First-principles data

r2SCAN+rVV10 run on monoclinic Rb2Sb4S7 (space group P2_1/c) finished: bulk elastic modulus = 22 GPa
r2SCAN run on cubic ScMgCuZn (space group F-43m) finished: bulk elastic modulus = 81 GPa